Computed values

crystal  symmetry  case  theory  remark  result
dissociation of adsorbed CN into C and N adatoms on Mo(110) with 10.7 preadsorbed O atoms per nm²  -  surface cell area 1.12 nm²  rev-vdW-DF2  this method missed its lab check on clean surfaces' barriers; the layer rearranges into a higher form than its reference, and a lower one may exist; the layer has a lower arrangement that the search missed; the barrier may be far too high, as the path may not begin at the reactant's lowest pose; the surface itself rearranges  activation barrier for the back reaction starting from separately adsorbed products 2.41 eV
rutile GeO2  P42/mnm  C on O's site  G0W0@r²SCAN + r²SCAN relaxation energies  the host's gap may be too narrow; not converged with the cell's size; not checked against measurements  charge-state transition level (0/1-) referenced to the VBM 2.37 eV
amorphous Al2O3 with 7.2 OH per nm²  -  reaction [C3H7O]* + Mo(CO)6 → [C3H7O]Mo(CO)5* + CO at a full inhibitor layer of isopropanol (bound by iPrOH + OH* → C3H7O* + H2O; 3.6 per nm²), 1.11 nm² cell, gas at 10 Pa  transition-state theory on r²SCAN+rVV10  not checked against measurements; one patch of a glass that a learned potential made; the slab has a lower form; with estimated vibrations  log10 of the site-normalized net reaction rate in s⁻¹ at 150 °C, with competing channels neglected -15.5; log10 of the site-normalized net reaction rate in s⁻¹ at 250 °C, with competing channels neglected -12.6; log10 of the site-normalized net reaction rate in s⁻¹ at 350 °C, with competing channels neglected -10.6
amorphous Ga-Zn oxide (Ga:Zn = 1:2)  -  Zn atom (neighbours O at 1.96, 1.99, 2.01 and 2.04 Å; nearest metal Zn at 2.69 Å; 4.57 Å from the defect) at an O vacancy (charge +1; the missing O was bonded to 1 Ga and 2 Zn; nearest metals Zn at 1.4 Å, Ga at 1.8 Å, Zn at 3.0 Å, Zn at 3.3 Å and Ga at 3.4 Å)  HSE06 on r²SCAN geometries  not checked against measurements; a learned potential made the glass; the isotropic part lacks core polarization; this form is never the stable one in HSE06  ⁶⁷Zn Fermi contact coupling constant 18.5 MHz; principal ⁶⁷Zn HFCC (smallest in magnitude) 17.9 MHz; intermediate-magnitude ⁶⁷Zn A-tensor principal component 18.0 MHz; ⁶⁷Zn hyperfine tensor eigenvalue of greatest magnitude 19.6 MHz
Al3Ti  I4/mmm, No. 139  sodium diffusion via vacancies, substitutional on the Al site, paired with V_Al  RPBE on r²SCAN geometries  not checked against measurements; the host rearranges differently round the pair and the lone vacancy  binding energy of the solute–vacancy pair (positive values mean binding) 0.02 eV
Cu  Fm-3m  Al-Mn pair (Al on Cu's site and Mn on Cu's site), 108-site supercell, 3.56 Å apart, on lattice sites 3.57 Å apart, sharing 4 host neighbours  RPBE on rescaled r²SCAN geometries  the same calculation in r2SCAN missed its lab check on indium's pairs in Cu and Ag  pair binding energy (positive when binding is favorable) 0.021 eV
AlNi  Pm-3m, No. 221  H_{i}  RPBE + defect scattering theory  not checked against measurements  Δρ_0/c in the dilute limit 1.48 μΩ cm per at.%
amorphous InGaZnO4 quenched at 270 K/ps  -  In atom (bonded to 4 O and 1 H; to 5 O without the defect; 1.95 Å from the defect) at an O vacancy holding one H (charge +1; as H on metal; the missing O was bonded to 2 In and 1 Zn; nearest metals Zn at 1.9 Å, In at 2.1 Å, In at 2.3 Å, Ga at 3.2 Å and Ga at 3.3 Å)  r2SCAN meta-GGA  such values missed their lab check, which had only other elements; a learned potential made the glass  ¹¹⁵In NMR quadrupolar coupling parameter C_Q -171 MHz; electric-field-gradient (EFG) asymmetry η 0.71
Ge vacancy close to the interface of a Si0.75Ge0.25 epilayer pseudomorphically strained to Si(001)  -  Si0.75Ge0.25 side of interface 1, depth 2.1 Å, 4 Si first neighbours  HISS  one site in one model; shallow levels aren't counted; a nearby site is lower; a lower state of another sort isn't counted  equilibrium charge state with E_F = E_VBM of Si0.75Ge0.25 1 e; stable charge q at the Si0.75Ge0.25 conduction-band edge Fermi level position -2 e
HF adsorbate on an InP(100)-(2×2) slab ending in P dimers that each hold one H atom  -  non-dissociative adsorption, θ = 0.72 nm⁻²  r²SCAN+rVV10  -  E_def(surface) 0.02 eV; adsorbate strain energy (distortion/interaction analysis) 0.01 eV; adsorbate-surface interaction energy E_int at the adsorbed geometry -0.41 eV; E_ads,nl (nonlocal dispersion part of the adsorption energy) -0.08 eV; adsorption-induced change in zero-point energy 0.04 eV; highest harmonic vibrational frequency of the adsorbate 3608 cm^-1
Ta(CH3) adsorbed on the N-terminated (10-11) surface of ε-TaN  -  -  r²SCAN+rVV10//rev-vdW-DF2  the same calculation in rev-vdW-DF2 missed its lab check  formation energy relative to Ta(s), CH4(g) and H2(g) 0.84 eV
bare W(110) versus amorphous Si3N4 with 4.3 NH2 and 4.3 NH per nm²  -  initial uptake of tetrakis(tert-butoxo)hafnium after the inhibitor acetic acid (100 Pa; a full layer wherever it stays), precursor at 10 Pa  transition-state theory on r²SCAN+rVV10 (no better than guessing on published processes)  this method missed its lab check on sticking probabilities; first steps on ideal surfaces, not a film's selectivity; one patch of a glass that a learned potential made; the slab has a lower form; this approach missed its lab check on selectivity; uptake on Si3N4 is rough; uptake on W(110) is rough  decadic logarithm of the uptake rate ratio r(W(110))/r(Si3N4) at 150 °C -33.7; decadic logarithm of the uptake rate ratio r(W(110))/r(Si3N4) at 250 °C -27.4; decadic logarithm of the uptake rate ratio r(W(110))/r(Si3N4) at 350 °C -23.0